Task: estimate the r2SCAN result for Co5Cu2 [R-3m, no. 166].
Answer: magnetic moment 1.27 μB per atom

Q: What does SevenNet-l3i5 (machine-learned potential) give for Zr4IrRh2Co [Pm, no. 6]?
A: The volume is 18.1 Å³ per atom.

Q: What does HISS give for a two-dimensional crystal of ScBiSb2Se6 [Cm, no. 8] (1L nanosheet) (remark: doubtful)?
A: The ionization energy is 5.86 eV.

Task: estimate the BEEF-vdW result for TaIr [Pmma, no. 51].
Answer: density of states within about 0.4 eV of the Fermi level 0.779 states/eV per atom

Task: estimate the r2SCAN result for a (11-20) slab of AuAg4In [P3m1, no. 156] (7.4 Å thick layer).
Answer: surface energy 0.78 J/m²

Q: What does optB86b-vdW give for Mn4Pt2CuAg [C222, no. 21] (remark: not the ground state)?
A: The density of states within about 0.4 eV of the Fermi level is 0.701 states/eV per atom, the spin polarisation near the Fermi level is -35.36 % and the largest spin moment on one atom is 3.687 μB.

Task: estimate the HSE06 result for a (11-20) slab of RbMnVBr6 [P312, no. 149] (13.3 Å thick layer).
Answer: largest spin moment on one atom 4.654 μB

Q: What does HSE06 give for the (010) surface of Sc2MnFeCGe2 [Cm] (7.3 Å film)?
A: The density of states within about 0.2 eV of the Fermi level is 0.302 states/eV per atom, the spin polarisation near the Fermi level is 31.24 % and the largest spin moment on one atom is 3.004 μB.